{"compound": "fragmentation of a free SbH molecule into Sb⁺ + H⁻ by inelastic electron scattering", "method": "CCSD(T)//ωB97X-D3(BJ)", "remark": "not checked against measurements; an atom's spin-orbit lowering may be too small", "0 K thermochemical threshold energy [eV]": 10.40}
{"compound": "the gas-phase dissociative ionization e⁻ + WS3 → WS2⁺ + S + 2 e⁻", "method": "B2GP-PLYP-D3(BJ)//ωB97X-D3(BJ)", "remark": "not checked against measurements; spin-contaminated", "0 K thermochemical threshold energy [eV]": 13.16}
{"compound": "gas-phase dissociative electron attachment e⁻ + MoO2Cl2(SMe2) → MoO2Cl(SMe2) + Cl⁻", "method": "PBE0-D3(BJ)//ωB97X-D3(BJ)", "remark": "not checked against measurements", "0 K thermochemical threshold energy [eV]": -0.18}
{"compound": "gas-phase dissociative attachment (e + Pd(CO)₃ → CO + Pd(CO)₂⁻)", "method": "PBE0-D3(BJ)//ωB97X-D3(BJ)", "remark": "not checked against measurements", "0 K thermochemical threshold energy [eV]": 0.15}
{"compound": "Mg(NCO)⁻ formation by electron attachment to gas-phase MgCl(NCO) with loss of a neutral chlorine atom", "method": "CCSD(T)//ωB97X-D3(BJ)", "remark": "not checked against measurements", "0 K thermochemical threshold energy [eV]": 3.07}
{"compound": "gas-phase dissociative ionization e⁻ + IrCp(CO)(N2) → Ir(CO)(N2) + Cp⁺ + 2 e⁻", "method": "PBE0-D3(BJ)//ωB97X-D3(BJ)", "remark": "not checked against measurements", "0 K thermochemical threshold energy [eV]": 11.73}
{"compound": "gas-phase electron–OsH₄ collision process yielding the OsH₃⁺ fragment ion, a neutral H atom and 2 free electrons", "method": "ωB97M-V//ωB97X-D3(BJ)", "remark": "not checked against measurements", "0 K thermochemical threshold energy [eV]": 11.37}
{"compound": "gas-phase dissociative electron attachment e⁻ + La(OMe)2 → La(OMe)⁻ + OCH3", "method": "PBE0-D3(BJ)//ωB97X-D3(BJ)", "remark": "not checked against measurements", "0 K thermochemical threshold energy [eV]": 4.05}
{"compound": "gas-phase dissociative electron attachment e⁻ + BH2(NEt2) → BH2 + NEt2⁻", "method": "B2GP-PLYP-D3(BJ)//ωB97X-D3(BJ)", "remark": "not checked against measurements", "0 K thermochemical threshold energy [eV]": 4.87}
{"compound": "gas-phase dissociative ionization e⁻ + TiCl(OMe)2 → TiCl(OMe) + OCH3⁺ (rearranged) + 2 e⁻", "method": "PBE0-D3(BJ)//ωB97X-D3(BJ)", "remark": "not checked against measurements", "0 K thermochemical threshold energy [eV]": 11.79}
{"compound": "reaction CHF₂CF₂CHF₂(g) + e⁻ → CHF₂CF₂⁺(g) + CHF₂(g) + 2e⁻", "system": "parent molecule: 1,1,2,2,3,3-hexafluoropropane", "method": "ωB97M-V//ωB97X-D3(BJ)", "0 K thermochemical threshold energy [eV]": 12.77}
{"compound": "gas-phase dissociative electron attachment e⁻ + W(OMe) → W + OCH3⁻", "method": "B2GP-PLYP-D3(BJ)//ωB97X-D3(BJ)", "remark": "not checked against measurements; includes a large, rough spin-orbit shift; a ground state's spin is unsure", "0 K thermochemical threshold energy [eV]": 2.73}
{"compound": "the gas-phase dissociative electron attachment e⁻ + Ru(allyl)Br(CO)3 → RuBr(CO)3 + allyl⁻", "method": "ωB97M-V//ωB97X-D3(BJ)", "remark": "not checked against measurements", "0 K thermochemical threshold energy [eV]": 2.05}
{"compound": "gas-phase ion-pair formation e⁻ + ScCl2(OMe) → ScCl2⁻ + OCH3⁺ (rearranged) + e⁻", "method": "r2SCAN-D4//ωB97X-D3(BJ)", "remark": "not checked against measurements", "0 K thermochemical threshold energy [eV]": 10.99}
{"compound": "gas-phase dissociative ionization e⁻ + CuCp(thf) → Cu(thf) + Cp⁺ + 2 e⁻", "system": "thf: tetrahydrofuran", "method": "r2SCAN-D4//ωB97X-D3(BJ)", "remark": "not checked against measurements", "0 K thermochemical threshold energy [eV]": 11.28}
{"compound": "gas-phase dissociative ionization e⁻ + PH2(NEtMe) → PH2 + NEtMe⁺ (rearranged) + 2 e⁻", "method": "B2GP-PLYP-D3(BJ)//ωB97X-D3(BJ)", "remark": "not checked against measurements", "0 K thermochemical threshold energy [eV]": 7.90}
{"compound": "O⁻ production by DEA to gas-phase Nb(O)H with NbH as the neutral fragment", "method": "PBE0-D3(BJ)//ωB97X-D3(BJ)", "remark": "not checked against measurements", "0 K thermochemical threshold energy [eV]": 5.99}
{"compound": "gas-phase dissociative ionization e⁻ + GeMe(NH2)3 → Ge(NH2)3⁺ + CH3 + 2 e⁻", "method": "CCSD(T)//ωB97X-D3(BJ)", "remark": "not checked against measurements", "0 K thermochemical threshold energy [eV]": 9.41}
{"compound": "gas-phase electron–CHClI₂ collision process yielding the CClI₂⁺ fragment ion, a neutral H atom and 2 free electrons", "method": "r2SCAN-D4//ωB97X-D3(BJ)", "0 K thermochemical threshold energy [eV]": 11.23}
{"compound": "gas-phase ion-pair process e⁻ + InH₂(OH) → InH₂⁺ + OH⁻ + e⁻", "method": "ωB97M-V//ωB97X-D3(BJ)", "remark": "not checked against measurements", "0 K thermochemical threshold energy [eV]": 8.88}
{"compound": "gas-phase dissociative electron attachment e⁻ + NiCpH → NiCp⁻ + H", "method": "PBE0-D3(BJ)//ωB97X-D3(BJ)", "remark": "not checked against measurements; a ground state's spin is unsure", "0 K thermochemical threshold energy [eV]": 2.05}
{"compound": "gas-phase dissociative electron attachment e⁻ + AlH2(NEtMe) → AlH(NEtMe) + H⁻", "method": "CCSD(T)//ωB97X-D3(BJ)", "remark": "not checked against measurements", "0 K thermochemical threshold energy [eV]": 2.94}
{"compound": "Cl⁻ + SiI₃⁺ ion-pair channel of gas-phase SiClI₃ under electron impact", "method": "PBE0-D3(BJ)//ωB97X-D3(BJ)", "remark": "not checked against measurements", "0 K thermochemical threshold energy [eV]": 7.95}
{"compound": "gas-phase dissociative ionization e⁻ + AuCl(PMe3) → Au(PMe3) + Cl⁺ + 2 e⁻", "method": "B2GP-PLYP-D3(BJ)//ωB97X-D3(BJ)", "remark": "not checked against measurements", "0 K thermochemical threshold energy [eV]": 17.54}